Computed values

Task: estimate the PBEsol result for MoRu4Co in R3 (+0.8% isotropic strain within the (0001) plane) (remark: without LO-TO splitting).
Answer: maximum zone-center phonon frequency (no LO-TO splitting) 252 1/cm

Task: estimate the r2SCAN+D3(BJ) result for wurtzite ZnO (under uniaxial strain of +1% in the [1-100] direction).
Answer: E(ε) − E(0) 0.425 meV per atom and applied uniaxial stress (σ > 0 for tension) 1.174 GPa

Q: What does DD-r2SCANH give for cubic ZnO2 (+1% isotropic strain within the (110) plane)?
A: The calculated lowest direct band-gap energy E_dir is 5.818 eV.

Task: estimate the HSE06 result for Ba2AlGa3O8 in P1.
Answer: isotropic shear modulus μ (Hill approximation) 37.57 GPa, Young's modulus E in the Hill approximation 97.23 GPa, maximum zone-centre vibrational frequency of the computational cell 852.3 1/cm, Poisson's ratio (Voigt–Reuss–Hill average) 0.294, longitudinal sound velocity v_l (polycrystalline) 5.163 km/s and polycrystalline shear wave velocity 2.790 km/s

Task: estimate the HSE06 result for CuAu-ordered CuGaS2 in P-4m2.
Answer: density ρ 4.336 g/cm3, average nearest-neighbor distance 2.305 angstrom, unit-cell edge length a 3.728 angstrom, lattice parameter c 5.440 angstrom and average distance from the S site to its 4 nearest neighbors 2.307 angstrom
Experiment gives CuGaS2 (I-42d) a density of 4.45 g/cm³ (single crystal).

Q: What does LMBJ give for Mg3Cd2ZnTe6 in P3m1?
A: The harmonic average of the effective mass of holes over crystal directions is 0.503 m0.

Q: What does r2SCAN give for FrCdCl3 in P63/mmc (remark: doubtful)?
A: The harmonic average of the effective mass of holes over crystal directions is 1.487 m0.

Q: What does PBEsol give for Zn4TeSe3 in Cm?
A: The enthalpy of formation is -0.46 eV per atom.